Calculated properties

tetragonal Rb<sub>4</sub>TiTe<sub>4</sub> [I-42m] by r2SCAN+rVV10 -> crystal density 3.07 g/cm³, cohesion energy 3.06 eV atom⁻¹